{"formula": "unsupported 6-cation-layer ZrO2 (-111) slab cleaved from the monoclinic P21/c phase", "case": "bare slab, 2 Ga_Zr + 1 V_O per 44 Å² cell, Ga in the middle layers", "xc": "LDA on r2SCAN+rVV10 geometries", "remark": "not checked against measurements", "E_sol(Ga) per Ga, β-Ga2O3 absorbed, monoclinic ZrO2 expelled [eV per Ga]": 1.314, "magnitude of the dopant-induced change in the vacuum potential step across the slab [eV]": 0.08}
{"formula": "unsupported 6-cation-layer Hf0.5Zr0.5O2 (001) slab cleaved from the monoclinic P21/c phase", "case": "Hf and Zr in alternate planes, 2×1 cell, bare, doped with 2 Ga for Hf and 1 O vacancy per 53 Å² cell, dopants in the outermost cation layer at the face with the lower vacuum level before doping", "xc": "LDA on r2SCAN+rVV10 geometries", "remark": "not checked against measurements", "E_sol(Ga) per Ga, β-Ga2O3 absorbed, monoclinic HfO2 expelled [eV per Ga]": -0.198, "change with doping in E_vac(high) − E_vac(low), with high and low denoting the faces as ranked before doping [eV]": -0.46}
{"formula": "a free-standing (110) film of 6 cation layers cut from rutile (P42/mnm) SnO2", "case": "2×1 cell, bare, doped with 2 Ga for Sn and 1 O vacancy per 43 Å² cell, dopants in the second cation layer", "xc": "r2SCAN+rVV10", "remark": "not checked against measurements", "solution energy (taking up β-Ga2O3 and giving off rutile SnO2) [eV per Ga]": 0.952, "E_vac offset change vs. undoped film (dopant-side face − far face) [eV]": 0.00}
{"formula": "6-cation-layer unsupported (101) slab of anatase TiO2 (space group I41/amd)", "case": "2x1 cell, bare film, Ga-doped at 2 Ti sites with 1 O vacancy, cell area 39 Å², dopants in the 2nd cation layer", "xc": "one-shot HSE06 on r2SCAN+rVV10 orbitals and geometries", "remark": "not checked against measurements", "solution energy (taking up β-Ga2O3 and giving off rutile TiO2) [eV per Ga]": 0.864}